PBEsol+DMFT predicts that Ti2RhSi2 in #127 has a computed electronic band gap of 0.00 eV.

PBEsol+SOC gives Co2PdPt5 in #139 a net spin moment of 0.71 μB/atom.

DFT-LDA predicts that SbSeCl in #186 has a computed electronic band gap of 0.68 eV.

r2SCAN meta-GGA predicts that Mg2BeHgZn2S6 in #5 has a hole effective mass (harmonic mean over directions) of 0.641 m₀ and a highest zone-center phonon frequency of the computed cell of 514.1 1/cm.

HSE06 hybrid DFT predicts that yttrium diselenide in #129 has a computed electronic band gap of 0.00 eV.

PBEsol+DMFT gives KNi2Se2 in #139 (at 12 GPa) a largest local d moment surviving at long times in the paramagnet of 0.164 μ_B, a largest equal-time local magnetic moment of any d shell of 1.026 μ_B and a quasiparticle mass renormalisation of 1.538.

DFT (PBEsol) predicts that IrPdCuAl in #216 has a bulk elastic modulus of 217 GPa.

r2SCAN meta-GGA gives SnAu2InSb2 in #115 an E_f of -0.01 eV per atom.

DFT (PBEsol) gives ZnIn2HfO6 in #146 (on the lattice of ZnIn2GeO6) a static k value of 14.1.

HSE06 hybrid DFT predicts that CuGe2Te3 in #44 has an E_f of -0.03 eV per atom.

PBE0-1/3 gives aluminium tantalate in #216 a computed electronic band gap of 7.98 eV.

DFT (PBEsol) gives Sc6PdAuIn4 in I4/mmm a DOS within ~0.4 eV of EF of 0.798 states/eV per atom, a polycrystalline shear modulus in the Voigt-Reuss-Hill approximation of 30.85 GPa, a VRH-averaged elastic modulus E of 82.41 GPa, a single-crystal elastic constant C11 of 143.2 GPa, a single-crystal elastic constant C12 of 30.86 GPa and a single-crystal elastic constant C13 of 78.65 GPa.

DFT-LDA gives TaNb2Cr2Mo in #65 a volume of 14.8 Å3/atom.

DFT (PBEsol) gives CaGaAsO in #186 (on the lattice of CaAlAsO) a minimum optical phonon frequency ω_min at the Γ point (imaginary modes negative) of 59.31 1/cm.

vdW-DF3-opt2 gives NiAs-type IrSb (+3.6% uniaxial strain along [1-100]) a DOS within ~0.2 eV of EF of 0.519 states/eV per atom, a mean carrier speed at the Fermi energy of 7.018 10⁵ m/s, an energy relative to the unstrained structure of 8.922 meV atom⁻¹ and a uniaxial stress (+ tensile, − compressive) of 4.383 GPa.

DFT (PBEsol) predicts that La2O in #123 has a volume of 22.0 Å3/atom.

SOGGA predicts that MgCd3ZnTe5 in R3m has a volume of 32.4 Å3/atom.

DFT-LDA gives LiHfIrGe in #216 a minimum optical phonon frequency ω_min at the Γ point (imaginary modes negative) of 169.7 1/cm, a direction-averaged optical dielectric constant of 16.55, a directionally averaged long-wavelength refractive index of 4.068 and a refractive index difference ne − no of 0.000.

r2SCAN meta-GGA gives Ti4ZnCoN2 in Amm2 (+2.4% biaxial strain in the (010) plane, other dimensions held) a computed electronic band gap of 0.00 eV.

HSE06 hybrid DFT predicts that MgZn4Se4Te in #8 has a minimum optical phonon frequency ω_min at the Γ point (imaginary modes negative) of 54.60 1/cm.

r2SCAN meta-GGA predicts that MoRu in #129 (remark: doubtful) has a Drude plasma frequency for light polarized along c of 3.909 eV and a ρ0λ along c of 13.67 10⁻¹⁶ Ω m².

r2SCAN meta-GGA predicts that AgCu5 in #189 has a resistivity ρ at 300 K of 2.9 μΩ cm.

MACE-MPA-0 (machine-learned potential) predicts that Ti5Pd in #65 (+1% uniaxial strain along [100]) has a minimum optical phonon frequency ω_min at the Γ point (imaginary modes negative) of 55.64 1/cm.

r2SCAN meta-GGA predicts that Cu2ZnSiSSe3 in #8 has a volume of 20.3 Å3/atom.

r2SCAN meta-GGA gives Al3PAsSb in #156 an E_f of -0.49 eV per atom.

DFT (PBEsol) predicts that In2SnBi2 in #12 (-0.5% biaxial strain in the (100) plane) (remark: without LO-TO splitting) has a highest optical phonon frequency at Γ of 112 1/cm.

HSE06 hybrid DFT gives CdZn3Se4 in #160 (at 3 GPa) a unit-cell edge length a of 4.031 angstrom, a c-axis length of 39.99 angstrom, a density of 5.529 g cm⁻³, an average nearest-neighbor distance of 2.452 angstrom and a Se-site bond length averaged over the 4 nearest neighbours of 2.481 angstrom.

r2SCAN meta-GGA gives TaNbBi2 in #25 a minimum optical phonon frequency ω_min at the Γ point (imaginary modes negative) of 39.32 1/cm.

r2SCAN meta-GGA predicts that InAl3Ga3P4Sb3 in #8 (-1.5% biaxial strain in the (001) plane) has an energy relative to the unstrained structure of 4.509 meV atom⁻¹ and an average in-plane stress (σxx + σyy)/2 (tensile > 0) of -2.000 GPa.

r2SCAN meta-GGA gives Al3GaP2As2 in #38 (+1.6% uniaxial strain along [100], other dimensions held) a minimum optical phonon frequency ω_min at the Γ point (imaginary modes negative) of 82.98 1/cm, a direction-averaged optical dielectric constant of 8.439 and a directionally averaged long-wavelength refractive index of 2.905.

MACE-MPA-0 (machine-learned potential) gives YbNi2Si2 in #139 (+0.75% biaxial strain in the (100) plane) (remark: without LO-TO splitting) a highest optical phonon frequency at Γ of 335 1/cm.

r2SCAN meta-GGA gives Pd7Cd in #225 (+2.4% uniaxial strain along [110]) a density of 11.53 g cm⁻³, an average nearest-neighbor distance of 2.781 angstrom, a shortest Pd nearest-neighbour distance of 2.781 angstrom, a longest Pd bond length in the first coordination shell of 2.857 angstrom and a mean strain normal to the load axis of -0.903 %.